DFT results

Formula & Symmetry & Functional & Largest principal value of the undoped σ/τ tensor at 900 K [×10¹⁸ per Ω m s] & Undoped electrical conductivity over relaxation time along the second principal axis at 900 K [×10¹⁸ per Ω m s] & Intrinsic conductivity per relaxation time σ/τ at 900 K along the least conductive axis [×10¹⁸ per Ω m s] \\
\hline
monoclinic InGeS$_3$ & C2/m & HSE06 + spin-orbit coupling & 0.0046 & 0.0011 & 0.00071 \\